Computed values

formula	symmetry	system	theory	result
magnesium zinc aluminum oxide (MgZnAl<sub>4</sub>O<sub>8</sub>)	F-43m	under 20 GPa pressure	SCAN	effective mass of electrons 0.40 m_0
CdGeS<sub>2</sub>	I4/mcm	-	SCAN	density of states at the Fermi level 0.345 states/eV per atom